Crystal; Symmetry; System; Functional; Remark; Result
Al2NP; Pmn21, #31; neutral P-on-Al antisite (P(Al)) (4-fold site), 32-atom supercell; HSE06; -; "calculated largest energy gap near the Fermi level 1.497 eV; calculated HOMO-LUMO gap 1.497 eV"
La2RhNi8Al; Cmmm, #65; -; r2SCAN; -; density of states within about 0.4 eV of the Fermi energy 0.933 states/eV per atom
Ti2WRh; P4/mmm, #123; (110)-oriented surface, 6.6-Å-thick slab; LDA; -; calculated E_gap 0.00 eV
Hf3RuPd2; -; (110) slab, roughly 9 Å in thickness, outermost Pd sites occupied by Pt; HSE06; -; E_vac − E_F 4.05 eV
CdZnSiGeAs4; I-4; -; LDA; -; "elastic stiffness coefficient c33 98.45 GPa; elastic stiffness coefficient c44 48.01 GPa; highest Gamma-point phonon wavenumber of the calculated cell 379.8 1/cm; excess enthalpy over a mechanical mixture of I-4 CdZnSi2As4 and I-4 CdZnGe2As4 2.161 meV/atom; VRH Poisson's ratio 0.283; isotropic aggregate V_P 4.766 km/s"
Ag4Sn3Se8; R-3m, #166; neutral Se-on-Sn antisite (Se(Sn)), 30-site supercell, all Δμ = 0 relative to the elemental phases; r2SCAN; -; defect formation enthalpy ΔH_f 2.25 eV
Ba8Bi5Se; I-4, #82; -; HLE17; -; density of states within about 0.4 eV of the Fermi energy 0.744 states/eV per atom
Ga5AlN6; C222, #21; neutral N vacancy (V(N)) (next to 4 Ga), 24-site supercell, all Δμ = 0 relative to the elemental phases; LDA; doubtful: it includes the strain energy of another functional's geometry; defect formation enthalpy ΔH_f 4.16 eV
RuRh4Al5; P4/mmm, #123; (110)-oriented surface, 6.3-Å-thick slab; optB88-vdW; -; E_vac − E_F 4.99 eV
V4AuCuC2; P-6m2, #187; (11-20)-oriented surface, 7.2-Å-thick slab; PET-OMAD-S (machine-learned potential); -; surface energy 2.73 J/m2
Cr8Rh; I4/mmm, #139; (101)-oriented surface, 8.1-Å-thick slab; r2SCAN; -; surface energy 3.36 J/m2
LaAl2SnSi; Cmcm, #63; -; r2SCAN; doubtful: the cell and its end members may not have kept one structure; excess enthalpy over a mechanical mixture of I4/mmm LaAl2Si2 and I4/mmm LaAl2Sn2 31.45 meV/atom
LaAu2Zn2; I4/mmm, #139; neutral La vacancy (V(La)), 25-atom supercell; r2SCAN-L; -; density of states within about 0.4 eV of the Fermi energy 0.547 states/eV per atom
Hf3TiS2Se6; C2, #5; -; r2SCAN+D3(BJ); -; average volume per atom 23.6 Å³ per atom
HfTiSnS6; Cm; sheet, 2 layers; TASK; -; calculated E_gap 1.29 eV
CaSnCd2O4; Pmm2, #25; -; PBEsol; -; average volume per atom 17.6 Å³ per atom